compound  space group  system  lab value  functional  remark  result
AuAlO$_2$  No. 156  -  -  r2SCAN  doubtful  electronic DOS in a window of about ±0.2 eV centered on the Fermi energy 0.470 states/eV per atom
ordered Sn$_{0.125}$Ge$_{0.875}$  No. 146  -  -  PBE  -  electronic DOS in a window of about ±0.2 eV centered on the Fermi energy 0.248 states/eV per atom
V$_3$Pb  No. 194  (0001) in-plane biaxial strain of +0.5%  -  r2SCAN  -  electronic DOS in a window of about ±0.2 eV centered on the Fermi energy 1.141 states/eV per atom; total energy per atom referenced to zero strain 0.418 meV/atom; average in-plane stress (tensile positive) 1.109 GPa
NbMn$_2$Al  No. 225  at the lattice parameters of VMn$_2$Al  -  r2SCAN  -  electronic DOS in a window of about ±0.2 eV centered on the Fermi energy 0.602 states/eV per atom; Fermi velocity averaged over the Fermi surface 2.849 10⁵ m/s; spin polarisation in the vicinity of the Fermi level -99.25 %; largest local magnetic moment (spin contribution) 1.250 μB
Mn$_2$Te$_3$  No. 148  -  -  AM05  -  electronic DOS in a window of about ±0.2 eV centered on the Fermi energy 0.756 states/eV per atom; largest local magnetic moment (spin contribution) 2.618 μB
IrNiGeSi  No. 99  -  -  PBE  -  electronic DOS in a window of about ±0.2 eV centered on the Fermi energy 0.399 states/eV per atom; Fermi velocity averaged over the Fermi surface 4.718 10⁵ m/s
CaS$_3$ (calcium trisulfide)  No. 25  -  -  PBE+D3(BJ)  doubtful  electronic DOS in a window of about ±0.2 eV centered on the Fermi energy 0.159 states/eV per atom
ordered Si$_{1.5}$Ge$_{0.5}$C  No. 156  -  -  r2SCAN  -  electronic DOS in a window of about ±0.2 eV centered on the Fermi energy 0.230 states/eV per atom
BiGaSb2Te6  R3m  -  -  vdW-DF-cx  -  electronic DOS in a window of about ±0.2 eV centered on the Fermi energy 0.173 states/eV per atom
Mo$_6$CoAg  No. 200  (001) in-plane biaxial strain of -0.8%  -  PBEsol  -  electronic DOS in a window of about ±0.2 eV centered on the Fermi energy 1.139 states/eV per atom; spin polarisation in the vicinity of the Fermi level -20.02 %; largest local magnetic moment (spin contribution) 0.723 μB; total energy per atom referenced to zero strain 3.057 meV/atom; average in-plane stress (tensile positive) -4.171 GPa
Cu$_2$In$_3$Sn  No. 38  under 1.5 GPa  -  PBEsol  -  electronic DOS in a window of about ±0.2 eV centered on the Fermi energy 0.368 states/eV per atom
Heusler MnCo2Si  Fm-3m  -  ordered moment = 3.6 μB (L21, for Mn)  PBE  -  electronic DOS in a window of about ±0.2 eV centered on the Fermi energy 0.318 states/eV per atom; Fermi velocity averaged over the Fermi surface 4.982 10⁵ m/s; spin polarisation in the vicinity of the Fermi level 99.86 %; largest local magnetic moment (spin contribution) 2.903 μB
SnSi$_6$C$_3$  No. 8  shear strain of +5.4% between the [100] and [010] directions  -  r2SCAN  -  electronic DOS in a window of about ±0.2 eV centered on the Fermi energy 0.205 states/eV per atom; total energy per atom referenced to zero strain 8.038 meV/atom; shear stress τ 3.404 GPa
Co2FeGa  Fm-3m  -  -  AM05  -  electronic DOS in a window of about ±0.2 eV centered on the Fermi energy 0.326 states/eV per atom; Fermi velocity averaged over the Fermi surface 5.390 10⁵ m/s; spin polarisation in the vicinity of the Fermi level 36.66 %; largest local magnetic moment (spin contribution) 2.752 μB
MnAs (manganese monoarsenide)  No. 62  -  MnAs (NiAs type, P63/mmc): ordered moment = 3.5 μB (powder, for Mn, 130 K, magnetic form factor extrapolated to zero scattering vector, neutron diffraction)  LDA  -  electronic DOS in a window of about ±0.2 eV centered on the Fermi energy 0.544 states/eV per atom; spin polarisation in the vicinity of the Fermi level -50.78 %; largest local magnetic moment (spin contribution) 1.510 μB
Au  Fm-3m  -  -  SCAN  -  electronic DOS in a window of about ±0.2 eV centered on the Fermi energy 0.276 states/eV per atom; Fermi velocity averaged over the Fermi surface 13.91 10⁵ m/s